| formula | symmetry | system | method | remark | result |
|---|---|---|---|---|---|
| copper | Fm-3m, No. 225 | under (111)[1-10] shear, all other stress components relaxed | r2SCAN | not checked against measurements | engineering shear strain γ at the ideal shear strength 12.2 % |
| bare Ta(110) surface | - | reaction N2H4 → NHNH2* + H* (dissociative adsorption), surface cell area 1.23 nm² | transition-state theory on RPBE//r2SCAN+rVV10 | r2SCAN+rVV10 missed its lab check on barriers | base-10 logarithm of the rate constant (s⁻¹) at 100 °C, with the adsorbed state as the initial state 8.2; base-10 logarithm of the rate constant (s⁻¹) at 200 °C, with the adsorbed state as the initial state 9.1; base-10 logarithm of the rate constant (s⁻¹) at 300 °C, with the adsorbed state as the initial state 9.7; base-10 logarithm of the rate constant (s⁻¹) at 400 °C, with the adsorbed state as the initial state 10.1 |
| monoclinic hafnium oxide | P2_1/c, No. 14 | Lu_{Hf}-F_{O} complex, charge -1, spin 1/2, on the O site with 3 Hf at a mean 2.08 Å, about C1 symmetry, nucleus: Hf with 6 O at 2.07 to 2.28 Å and 1 F at 2.16 Å, with the most spin | PBEsol on HSE06 geometries | - | ∫(ρ↑ − ρ↓) dV over the atom's Voronoi cell 0.223 electrons |
| reaction Ru(EtCp)2(g) + 31/3 O3(g) → Ru(s) + 14 CO2(g) + 6 H2(g) + 3 H2O(g) | - | - | r2SCAN+rVV10//rev-vdW-DF2 | this method missed its lab check, putting depositions too far uphill | ΔE_elec of reaction -78.96 eV; free energy change of the reaction at 200 °C, 1 bar of each gas -86.86 eV; free energy change of the reaction at 300 °C, 1 bar of each gas -88.38 eV; free energy change of the reaction at 400 °C, 1 bar of each gas -89.89 eV |
| zincblende indium phosphide | F-43m, No. 216 | Pd_{In}, ground-state configuration in each charge state | r2SCAN | the same atoms are lower as another defect; the spin is unsure | lowest diagonal component of the elastic dipole tensor in its principal axes, for charge state +1 and a Fermi level at the valence band edge (positive if it swells the crystal) -8.0 eV; intermediate principal value of the elastic dipole tensor (positive = expansive) for charge state +1, Fermi level at the VBM -3.9 eV; highest principal component of the elastic dipole tensor, P_max (charge state +1, Fermi level at the valence band maximum, positive for expansion of the host) -3.9 eV |
| AlF3 bulk | R-3c | etch reaction AlF3(s) + Htfac(g) → AlF2(tfac)(g) + HF(g) (tfac = trifluoroacetylacetonate) | HSE06-D3(BJ)//r2SCAN+rVV10 | only r2SCAN+rVV10 has a lab check's verdict | energy change of the overall reaction per etched atom 2.10 eV |
| hydroxylated (101) face of α-cristobalite (SiO2) bearing 4.9 Q³ silanols per nm² | - | etch step (*CH2)SiF(CH3)2 + HF(g) → *CH3 + SiF2(CH3)2(g) (HF breaking the last Si-C back bond), 1.63 nm² supercell | r2SCAN+rVV10 | - | final-state length of the newly formed C–H bond 1.09 angstrom |
| beta-gallium oxide | C2/m, No. 12 | P_{O}, O site with 3 Ga ligands, mean bond length 1.87 Å, net spin moment 1 μB when the charge is +2 and 0 μB when it is +1, metastable geometry at charge +2 | r2SCAN + one-dimensional multiphonon theory with HSE06 coupling | one charge is never the lowest (negative U); the host also self-traps holes; the repulsion is overstated; such values missed their lab check badly, and real capture can be far faster | direct NMP hole capture cross section, 300 K, charge state +1 1.1e-21 cm² |
| surface obtained from hydroxylated MgO(111) (13.1 bridging OH per nm²) by 13.1 OH-to-F substitutions per nm² | - | surface unit cell of 0.92 nm² | r2SCAN+rVV10 | - | mean net atomic charge (Bader) of added F with 3 Mg neighbors -0.90 e; average F–Mg distance for added F with 3 bonded Mg neighbours 1.964 angstrom |
| amorphous In-Ga oxide (In:Ga = 1:2) | - | Ga atom (with a share of the trapped electrons; neighbours O at 1.84, 1.89 and 1.94 Å; nearest metal In at 2.55 Å; 1.39 Å from the defect) at an O vacancy (charge 0; the missing O was bonded to 2 In and 1 Ga; nearest metals Ga at 1.4 Å, In at 2.1 Å, In at 2.5 Å, Ga at 2.9 Å and Ga at 3.3 Å) | LAK ΔSCF on r2SCAN geometries | not checked against measurements; a learned potential made the glass | ΔBE(Ga 2p) relative to the Ga mean in the defect-free film -0.55 eV |
| luzonite Ga0.75Al0.25As | P-43m, No. 215 | P_{Al}, ordered phase of the alloy | HSE06 | - | distance between P and its nearest neighbor As in the +2 charge state 2.37 angstrom; off-centre displacement of the P atom at charge +2 0.01 angstrom; distance between P and its nearest neighbor As in the 0 charge state 2.34 angstrom; off-centre displacement of the P atom at charge 0 1.30 angstrom |
| amorphous In-Zn oxide (In:Zn = 1:5) | - | In atom (bonded to 5 O; 3.11 Å from the defect) at an O vacancy (charge +2; the missing O was bonded to 1 In and 3 Zn; nearest metals Zn at 2.4 Å, Zn at 2.5 Å, Zn at 2.7 Å, Zn at 3.1 Å and In at 3.1 Å) | LAK on r2SCAN geometries | such values missed their lab check, which had only other elements; a learned potential made the glass; includes a lasting rearrangement of the glass | C_Q (e²qQ/h) of ¹¹⁵In 445 MHz |
| free-standing (001) slab of polar orthorhombic (Pca21) ZrO2 with 6 cation layers | - | c as the polar axis, per 1×2 cell of area 53 Å²: 2 Y replacing Zr in the innermost layers, 1 O missing, negative surface decorated with 2 H⁺ and positive surface with as many OH⁻ | one-shot HSE06 on r2SCAN+rVV10 orbitals and geometries | not checked against measurements; the doped film is only metastable; sensitive to the arrangement of H; the k-mesh can miss a band edge | ionisation energy of the positively polarised face 7.33 eV; ionization potential of the negatively polarized surface 7.81 eV; EA (positive polar face) 2.14 eV; electron affinity (EA) on the face with negative polarisation charge 2.62 eV; theoretical band gap (counting any surface states) 5.2 eV |
| gas-phase ligand exchange between CrO2Cl2 and SiH2Cl2 to form CrH(O)2Cl and SiHCl3 | - | - | transition-state theory with Eckart tunneling on ωB97M-V//ωB97X-D3(BJ) | not checked against measurements | decadic logarithm of the reaction rate constant in cm³ per molecule per second at 100 °C in the high-pressure limit -29.7; decadic logarithm of the reaction rate constant in cm³ per molecule per second at 200 °C in the high-pressure limit -26.6; decadic logarithm of the reaction rate constant in cm³ per molecule per second at 300 °C in the high-pressure limit -24.5; decadic logarithm of the reaction rate constant in cm³ per molecule per second at 400 °C in the high-pressure limit -23.1 |
| initially clean Rh(111) after adsorption of 12.1 O atoms per nm² | - | removal of one surface atom as RhO2(g), surface unit cell of 0.75 nm² | r2SCAN+rVV10 | not checked against measurements; a rebuilt layer, which a real surface needn't reach; an upper bound; r2SCAN+rVV10's magnetism here may be an artefact | E_removal (easiest site found, any ligands from the surface) 6.57 eV |
| bare Co(0001) | - | S atom (bonded to H and C, and to 2 Co of the surface) of intact adsorbed BuSH, coverage 1.19 per nm² | r2SCAN on r2SCAN+rVV10 geometries | at best metastable, as a reacted form is lower | S Bader charge (ground state) -0.13 e; S Bader charge (core-hole state, incl. hole charge) -0.26 e; ΔN_Bader of the adsorbate (core-hole state minus ground state, overestimates charge transfer) 0.76 |
| reaction of Si(NH2)(OH)2-N(SiH3)2 (Si3N4 cluster model) with two HF in water to break the Si–N bond | - | with 3 extra water molecules treated explicitly, 1 mol L⁻¹ preassembled etchant, via an associative pathway | r2SCAN-D4/SMD//B3LYP-D4 | this method missed its lab check; the change with temperature is unreliable; probably overstates the barrier, as another protonated group would leave first; ωB97M-V's Si-N barriers are far below those from measured etch rates | lg(k/s⁻¹) per bond from Eyring theory at 80 °C and c(preassociated etchant) = 1 mol/L 8.3 |
| Si(100)-(2×1), with one H on each dimer atom | - | loss peak (mostly the Si-H stretch of SiH bonded to three Si) in the infrared difference spectrum (after less before, reacting groups only, field normal to the surface, 20 cm-1 line width) of the step Si-H* + Hf(OMe)4 → Si-Hf(OMe)3* + MeOH, 1.2 nm² cell | r2SCAN+rVV10 | not checked against measurements; the product may have lower forms | per-cell reduction in infrared intensity I_IR, from peak height as a single-line equivalent 69 km/mol |
| BeO, layered hexagonal, buckling suppressed by constraint, Zn dopant on 16.7% of cation sites | - | σ = 0, single SQS configuration, Be40Zn8O48 | r2SCAN+rVV10 | not checked against measurements | a 2.788 angstrom; c lattice parameter 5.107 angstrom |
| adsorbate-free hexagonal La2O3(0001) | - | band of the antisymmetric deformation of CH3 bonded to Si (6 modes per cell) at the reacting site after the step SiMe3(NMe2) → SiMe3* + NMe2*, 1.2 nm² supercell | PBEsol | such values missed their lab check in r2SCAN+rVV10; the product may have lower forms | harmonic vibrational frequency (intensity-weighted average) 1386 cm^-1 |
| O vacancy with added 2 F near the interface of SiO2 on the polar faces of 4H-SiC | - | d = 5.0 Å into a-SiO2 from interface 1, 4H-SiC(0001) Si face / a-SiO2 | r2SCAN | one site in one model; not checked against measurements | binding energy (positive if bound) relative to 2 separate atoms of interstitial F 3.2 Å into the amorphous SiO2 (Fermi level at the VBM of 4H-SiC) 9.45 eV; binding energy (positive if bound) relative to 2 separate atoms of interstitial F 3.2 Å into the amorphous SiO2 (Fermi level at mid-gap of 4H-SiC) 6.85 eV; binding energy (positive if bound) relative to 2 separate atoms of interstitial F 3.2 Å into the amorphous SiO2 (Fermi level at the CBM of 4H-SiC) 4.24 eV |
| cubic SrTiO3 (Pm-3m) doped with F on 4.17% of the O sites (2.1×10²¹ cm⁻³) | - | regularly spaced neutral dopants, constrained to the pristine r2SCAN cell, no SO coupling | HSE06 on r2SCAN geometries | this method missed its lab check; forms that distort the whole host were lower | theoretical dopant-induced band-gap change ΔE_g between host-derived band edges 0.157 eV |
| bixbyite indium oxide | Ia-3, No. 206 | N_{O}-N_{O} complex, charge +2, spin 1, about C2 symmetry, nucleus: N with 1 N at 1.29 Å and 3 In at 2.25 to 2.47 Å, part of the defect and with the most spin, mean of 2 alike | HSE06 | - | ¹⁴N HFC principal value A_ii (lowest in magnitude) -10.5 MHz; nitrogen-14 hyperfine interaction tensor eigenvalue with the middle absolute value 20.8 MHz; largest-magnitude principal component of the nitrogen-14 hyperfine interaction 25.2 MHz; core contribution to A_iso(¹⁴N) -21.7 MHz |
| SiCl3I/Mo5Si3(110) (Si-terminated) | - | - | r2SCAN+rVV10//rev-vdW-DF2 | the same calculation in rev-vdW-DF2 missed its lab check | adsorption energy (negative values indicate binding) -0.65 eV; ΔE_f [HCl(g)/SiH4(g)/HI(g)/H2(g) reference] -3.79 eV |